When CuKHF₆ in P1, #1 is calculated with r2SCAN, the calculated minimum direct band gap is 1.34 eV.
We ran r²SCAN+rVV10 on cesium magnesium phosphide (CsMgP) in P4/nmm, #129 and found that its calculated minimum direct band gap is 1.58 eV.
We ran HSE06 on LaYbO3 in Pnma and found that its calculated minimum direct band gap is 5.01 eV.
When Ca3AsBr2Cl in P4/mmm is calculated with HSE06, the calculated minimum direct band gap is 2.51 eV and the calculated band gap with SOC is 2.44 eV.
When CH₆N₅NaO₃ in C2/c, #15 is calculated with HSE06, the calculated minimum direct band gap is 5.01 eV and the calculated band gap with SOC is 5.01 eV.
We ran HSE06 on Sc₂Se₂S in C2/m, #12 and found that its calculated minimum direct band gap is 2.37 eV, its calculated band gap with SOC is 1.41 eV and its calculated direct gap Eg,dir with spin-orbit coupling included is 2.34 eV.
We ran HSE06 on francium rubidium thallium chloride (FrRbTl₂Cl₈) in I4̄, #82 and found that its calculated minimum direct band gap is 3.84 eV, its calculated band gap with SOC is 3.79 eV and its calculated direct gap Eg,dir with spin-orbit coupling included is 3.79 eV.
We ran HSE06 on CuAgLa₂O₂Te₂ in P4̄m2, #115 and found that its calculated minimum direct band gap is 2.60 eV, its calculated band gap with SOC is 2.15 eV and its calculated direct gap Eg,dir with spin-orbit coupling included is 2.36 eV.